{"formula": "gas-phase dissociative electron attachment e⁻ + WOF4(NHMe2) → WOF3(NHMe2)⁻ + F", "xc": "r2SCAN-D4//ωB97X-D3(BJ)", "remark": "not checked against measurements; a ground state's spin is unsure", "thermochemical threshold energy at 0 K [eV]": 4.67}